Formula  Symmetry  Theory  Result
Ba$_{3}$GeMgN$_{4}$  Pnna, no. 52  r²SCAN  C$_{11}$ 132 GPa; C$_{12}$ 41.5 GPa; C$_{13}$ 59.0 GPa; C$_{22}$ 160 GPa; C$_{23}$ 19.2 GPa; C$_{33}$ 113 GPa
La4Cu6MnS10  P-1  r²SCAN  C$_{45}$ -4.9 GPa; C$_{46}$ -3.7 GPa; C$_{56}$ 2.8 GPa
alpha-P$_{2}$Zn$_{3}$  -  r²SCAN  C$_{11}$ 138 GPa; C$_{12}$ 31.6 GPa; C$_{13}$ 52.9 GPa; C$_{33}$ 112 GPa; C$_{44}$ 44.3 GPa; C$_{66}$ 30.0 GPa
FePd2Ag  R-3m  r²SCAN  C$_{11}$ 228 GPa; C$_{12}$ 112 GPa; C$_{13}$ 106 GPa; C$_{33}$ 260 GPa; C$_{44}$ 43.0 GPa; C$_{14}$ 23.3 GPa